{"formula": "Sn2GeSi", "sg": "Pmm2", "xc": "DFT-LDA", "remark": "doubtful", "DOS within ~0.2 eV of E_F [states/eV per atom]": 0.072}
{"formula": "hexagonal AuLuGe", "sg": "P6_3mc", "case": "-0.75% uniaxial strain parallel to [11-20]", "xc": "AM05", "remark": "doubtful", "DOS within ~0.2 eV of E_F [states/eV per atom]": 0.141}